DFT results

Within r²SCAN+rVV10 with HSE06 band edges, the Ga_Mg defect in Ag1 Ga1 Mg1 Se3 (space group Cm) (defect formation energy minimized over growth conditions) is found to have a formation energy in the +1 charge state with the Fermi level at the valence band maximum of -0.45 eV, a formation energy in the 0 charge state with the Fermi level at the valence band maximum of 0.81 eV and a formation energy in the -1 charge state with the Fermi level at the valence band maximum of 2.71 eV.

The (101) surface of Y3Co4B4N3 (space group I4/mmm) (ending in Co over B, N and Y and, on the other side, ending in Y over Co, B, N and Y) was studied in r²SCAN, where its mean surface excess energy per unit area equals 2.68 J m-2 and its average isotropic surface stress (positive = tensile) equals 1.9 N/m.

The S_N defect in α-CaSiN2 (Wyckoff site 8c, atomic coordinates 0.15, 0.72, 0.04) was studied in r²SCAN with HSE06 band edges, where its E(+1/-1) - E_VBM equals 3.97 eV and its E_CBM - E(+1/-1) equals 0.78 eV.

Within r²SCAN+rVV10 with HSE06 band edges, the V_Se defect in Ga2 Se4 Te1 (space group I4/m) (defect formation energy minimized over growth conditions) is found to have a defect formation energy with EF halfway between the VBM and CBM of 1.41 eV.

The Al_Si defect in Ag1 Cu1 Hg1 Se4 Si1 (space group I-4) was studied in r²SCAN with HSE06 band edges, where its E(0/-1) - E_VBM equals 0.04 eV and its E_CBM - E(0/-1) equals 0.81 eV.

S3 Se1 Ta1 W1 (space group Pm) was studied in r²SCAN+rVV10, where its Fermi-level density of states g(EF) in the presence of SOC equals 0.35 per eV per atom.

The (001) surface of BaBAsS4 (space group Pnma) (ending in Ba over 2 S, from the bulk band edges) was studied in r²SCAN+rVV10, where its E_vac − E_CBM equals 2.3 eV.

The (101) surface of NaLi3Ge2 (space group Pnma) (ending in Li over Ge) was studied in r²SCAN, where its direction-averaged surface stress (tensile positive) equals 0.5 N/m.

The Al_Hf–Ta_Hf center in monoclinic HfO2 was studied in HSE06 (remark: the host may rearrange around Al_Hf–Ta_Hf(+2)), where its E(+2/+1) - E_VBM equals 0.23 eV and its E_CBM - E(+2/+1) equals 5.46 eV.

A (100)-oriented surface of Au2 Cu1 Mg2 Sc2 Zn1 (space group P-4m2) (ScMgAuZn termination above ScMgCuAu) was studied in r²SCAN, where its electron work function equals 3.9 eV.

The V_Na defect in Ba1 H3 Na1 Pd1 (space group P6_3/mmc) (in equilibrium with the host's decomposition products) was studied in r²SCAN with HSE06 band edges, where its defect formation energy with EF halfway between the VBM and CBM equals 0.85 eV.

P on S's site in orthorhombic GeS (space group Pnma) was studied in r²SCAN+rVV10 with HSE06 band edges, where its E(0/-1) - E_VBM equals 0.09 eV and its E_CBM - E(0/-1) equals 1.60 eV.

Within r²SCAN, a (103)-oriented surface of P2 Ru2 Sr1 (space group I4/mmm) (Ru termination above P) is found to have an electron work function of 3.8 eV.

Interstitial S in Sr4Se3S (space group R-3m) (in the growth that favours it most) was studied in r²SCAN+rVV10 with HSE06 band edges (remark: further charges may be stable), where its defect formation energy with EF halfway between the VBM and CBM equals 1.48 eV.

Within r²SCAN, a (100)-oriented surface of Sc8 Te3 (space group C2/m) (ScTe (out of ScTe2) termination above Sc, Sc, Sc, Sc, Sc, Sc, Sc, ScTe, ScTe, Sc, Sc, Sc, Sc, Sc, Sc, Sc, ScTe2 and Te) is found to have an electron work function of 3.5 eV.

The P_i defect in Al1 Ca3 P3 (space group Pnma) was studied in r²SCAN with HSE06 band edges (remark: further charges may be stable), where its 300 K emission peak width (FWHM) for capture of a VBM hole by the 0 charge state equals 0.37 eV.